DFT results

[DFT (LDA)] D019 WIr3 (P63/mmc), (10-10) surface, 9.5 Å film: E_vac − EF = 5.11 eV
[PBEsol+DMFT] iridium ruthenium oxide Ir3RuO8 (Immm): largest long-lived d-shell local moment in the paramagnetic state = 0.285 Bohr magnetons, largest equal-time local magnetic moment of any d shell = 1.425 Bohr magnetons, m*/m_band = 1.119
[DFT-r2SCAN] calcium tantalum platinum silicide Ca2TaPt3Si4 (P-4m2), neutral V_Si (site 2 of 3), calculated in a cell of 40 atoms: N(E) within ~0.4 eV of EF = 0.436 states/eV per atom
[DFT-PBEsol] rubidium manganese mercury chloride Rb2MnHgCl6 (I4/mmm), S_Cl, 1/18 substitution (remark: not the ground state): unit-cell edge length a = 7.206 Å, lattice constant c = 10.27 Å, doped-site bond distance d_avg, averaged over the 2 nearest neighbours = 2.297 Å, relative variation of the volume per atom = 0.252 %